Simulation summary

Within rev-vdW-DF2//r2SCAN+rVV10, the reaction Mo(CO)6 → MoC6O6* (in which its C bonds to the surface's O) on bare amorphous HfO2 (1.19 nm² cell) (remark: r2SCAN+rVV10 missed its lab check on barriers; one patch of a glass that a learned potential made) is found to have an activation barrier (from the adsorbed state) of 0.45 eV and a transition-state energy (relative to the separated reactants) of -0.40 eV.

The reaction C4H10O3P* + H* → BuPO3H2 at a full inhibitor layer of butylphosphonic acid (bound by BuPO3H2 + OH* → PC4H10O3* + H2O; 1.4 per nm²) on native oxide of tungsten, modeled as amorphous WO3 with 4.1 OH per nm² (1.46 nm² cell) was studied in HSE06-D3(BJ)//r2SCAN+rVV10 (remark: r2SCAN+rVV10 missed its lab check on layers' densities and losses; one patch of a glass that a learned potential made; the reference surface relaxed to a lower form), where its activation barrier equals 0.20 eV, its reaction energy (to the adsorbed products) equals 0.17 eV, its reaction energy (to the separated products) equals 2.63 eV and its desorption energy of the gaseous product equals 2.46 eV.

The reaction Si-H* + Ru(dmbd)(CO)3 → Si-Ru(CO)3(dmbd·H)* (Ru(dmbd)(CO)3 = tricarbonyl(2,3-dimethylbutadiene)ruthenium) on OH/H-terminated Si(100)-(2×1) (one of each per dimer, all OH on the same side of the dimer row) (1.18 nm² cell) was studied in optB88-vdW//r2SCAN+rVV10 (remark: r2SCAN+rVV10 missed its lab check on barriers; the saddle may be that of another motion), where its activation barrier (from the adsorbed state) equals 1.36 eV and its transition-state energy (relative to the separated reactants) equals 0.51 eV.

The reaction Ru(dmpd)* + H2 → RuH* + Hdmpd on amorphous Si3N4 with 4.3 NH2 and 4.3 NH per nm², carrying the product of N-H* + Ru(dmpd)2 → N-Ru(dmpd)* + Hdmpd (1.16 nm² cell) was studied in ωB97M-V//r2SCAN+rVV10 (remark: not checked against measurements; a spin crossing wasn't calculated; its edge-sharing tetrahedra may be unusually reactive; one patch of a glass that a learned potential made; the precursor's own reaction is doubtful; the saddle covers only part of the step; the slab has a lower form), where its activation barrier (from the adsorbed state) equals 0.94 eV and its transition-state energy (relative to the separated reactants) equals 0.71 eV.

Within ωB97M-V//r2SCAN+rVV10, the reaction O-H* + AlHMe2 → O-AlHMe* + CH4 (AlHMe2 = hydridodimethylaluminium) on a-SiO2 with an OH site density of 4.1 sites/nm² (1.45 nm² cell) (remark: r2SCAN+rVV10 missed its lab check on barriers; one patch of a glass that a learned potential made; the slab has a lower form) is found to have an activation barrier (from the adsorbed state) of 0.52 eV and a transition-state energy (relative to the separated reactants) of -0.74 eV.

Within r2SCAN+rVV10, the reaction Cu(dmap)2 → Cu(dmap)* + dmap* (Cu(dmap)2 = bis(1-dimethylamino-2-propoxo)copper) on bare TiN(100) slab (1.78 nm² cell) (remark: this method missed its lab check on barriers; a higher saddle may lie on the way; a lower path may exist; a structure isn't fully relaxed; the adsorbed molecule has a nearly broken bond) is found to have an activation barrier (from the adsorbed state) of 0.78 eV.

Within r2SCAN+rVV10, the reaction 2 PC8H18O3* → PC8H18O2* + PC8H17O3* + HO* at a full inhibitor layer of octylphosphonic acid (bound by OctPO3H2 → PC8H18O3* + ½ H2; 5.4 per nm²) on bare Cu(111) slab (1.48 nm² cell) (remark: this method missed its lab check on layers' densities and losses; a lower path may exist; other bonds change too) is found to have an activation barrier of 2.62 eV.

The reaction MoO2Br* + H2 → MoHO2* + HBr on amorphous Al2O3 with 7.2 OH per nm², carrying the product of O-H* + MoO2Br2 → O-MoO2Br* + HBr (1.11 nm² cell) was studied in r2SCAN+rVV10 (remark: not checked against measurements; one patch of a glass that a learned potential made; the slab has a lower form), where its activation barrier (from the adsorbed state) equals 1.68 eV, its transition-state energy (relative to the separated reactants) equals 1.56 eV, its reaction energy (from the separated reactants to the adsorbed products) equals 1.16 eV, its reaction energy (from the separated reactants to the separated products) equals 1.48 eV and its desorption energy of the gaseous product equals 0.32 eV.